am-InGaZnO₄, O atom (bonded to 3 In and 1 Ga; 2.92 Å from the defect) at interstitial H (charge +1; as a hydroxyl; nearest metals In at 2.5 Å, In at 2.7 Å, Ga at 2.7 Å, Ga at 2.9 Å and In at 3.1 Å) by HSE06 on r2SCAN geometries (remark: such values missed their lab check; a learned potential made the glass) -> ¹⁷O quadrupolar coupling constant C_Q -1.54 MHz
In-Ga-Zn oxide (amorphous, 3:2:1 metal atomic ratio), O atom (bonded to 2 In and 1 Ga; 3.06 Å from the defect) at interstitial H (charge -1; as a hydroxyl; nearest metals Zn at 2.6 Å, Ga at 2.6 Å, In at 2.8 Å, Ga at 2.9 Å and Zn at 3.3 Å) by LAK on r2SCAN geometries (remark: such values missed their lab check; a learned potential made the glass; metals trap two of the electrons, and in HSE06 such forms are almost never as stable as charge +1; includes a lasting rearrangement of the glass) -> ¹⁷O quadrupolar coupling constant C_Q 4.94 MHz